DFT results

Formula	Case	Functional	Remark	Mean Bader net atomic charge on silicon [e]	Mean Bader net atomic charge on hafnium [e]	Mean Bader net atomic charge on titanium [e]	Mean Bader net atomic charge on oxygen [e]
Si/Ti co-doped tetragonal HfO₂ (P42/nmc) with 6.25% Si and 6.25% Ti on the cation sites	no applied stress, one SQS realization with cell contents Hf₂₈Si₂Ti₂O₆₄	r2SCAN+rVV10	the tetragonal cell is distorted, and is tetragonal only on average	3.32	2.74	2.37	-1.38